At the r2SCAN level, Pt2Hf8N7 (R3m) shows an enthalpy of formation of -1.68 eV atom⁻¹.
According to r2SCAN, ZrIrAs (Pnma) has an enthalpy of formation of -0.99 eV atom⁻¹.
At the r2SCAN level, V3WRe5Al (P4mm) shows an enthalpy of formation of -0.32 eV atom⁻¹.
At the r2SCAN level, Cs4SnSe4 (Pnma) shows an enthalpy of formation of -1.25 eV atom⁻¹.
According to r2SCAN+rVV10, LaI2Br (Cmcm) has an enthalpy of formation of -1.90 eV atom⁻¹.
At the r2SCAN+rVV10 level, defect pyrochlore thallium metaniobate shows an enthalpy of formation of -2.35 eV atom⁻¹.
At the r2SCAN level, SrIr4Ge4 (P4/mmm) shows an enthalpy of formation of -0.41 eV atom⁻¹.
At the r2SCAN+rVV10 level, scandium(III) chromate (Sc2Cr3O12) (Pbcn) shows an enthalpy of formation of -2.43 eV atom⁻¹.
According to r2SCAN, GaZr4C2S4 (P2/m) has an enthalpy of formation of -1.33 eV atom⁻¹.
According to r2SCAN, Ru4ZnSi3 (Im-3m) has an enthalpy of formation of -0.51 eV atom⁻¹.
At the r2SCAN level, NaSr5GeSe5 (Cm) shows an enthalpy of formation of -1.98 eV atom⁻¹.
At the r2SCAN+rVV10 level, ordered InAs0.25P0.75 (Amm2) shows an enthalpy of formation of -0.35 eV atom⁻¹.